First-principles data

Formula  Case  Theory  Remark  Result
low-cristobalite SiO$_{2}$(101) carrying 4.9 single silanol (≡Si–OH) sites per nm²  etch step (*O)3Si(SH) + HF(g) + H2O(g) → (*O)2SiF(SH) + *OH + H2O(g) (HF breaking the Si-O back bond, with H2O as the proton's relay), 1.63 nm² cell  transition-state theory on HSE06-D3(BJ)//r2SCAN+rVV10  r2SCAN+rVV10 missed its lab check on barriers; the products lie above the transition state  log10 of the rate constant in s⁻¹ for passage from the adsorbed state through the TS at 25 °C -13.5; log10 of the rate constant in s⁻¹ for passage from the adsorbed state through the TS at 250 °C -2.1; log10 of the rate constant in s⁻¹ for passage from the adsorbed state through the TS at 600 °C 4.0
F-terminated Si$_{0.5}$Ge$_{0.5}$(100)-(2×1) surface with one F per dimer atom  etch step (*Si)SiF3 + *Ge-F → *Si + *Ge + SiF4(g) (SiF4 leaving, with a neighbour's F; once the site has reacted with 2 F2), at a site where one Si atom starts bonded to F at 1.56, F at 1.59, F at 1.60, Si at 2.34 Å, 1.22 nm² cell  transition-state theory on RPBE//r2SCAN+rVV10  r2SCAN+rVV10 missed its lab check on barriers; one random arrangement of the alloy  log10 of the first-order rate constant k (s⁻¹) for crossing the barrier at 25 °C 3.5; log10 of the first-order rate constant k (s⁻¹) for crossing the barrier at 250 °C 7.6; log10 of the first-order rate constant k (s⁻¹) for crossing the barrier at 600 °C 9.8
otherwise H-passivated Si(001)-2×1 surface  reaction SiHCl* → Si* + HCl(g) (elimination from an adsorbed fragment; the group's Cl leaves with one of its own H atoms) bridging neighbouring atoms of two dimers in one row (Si and Si), 2.36 nm² cell  transition-state theory on rev-vdW-DF2//r2SCAN+rVV10  not checked against measurements; the reference surface relaxed to a lower form  base-10 logarithm of the barrier-crossing rate constant in s⁻¹ at 400 °C -2.7; base-10 logarithm of the barrier-crossing rate constant in s⁻¹ at 600 °C 1.1; base-10 logarithm of the barrier-crossing rate constant in s⁻¹ at 800 °C 3.5; base-10 logarithm of the barrier-crossing rate constant in s⁻¹ at 1000 °C 5.1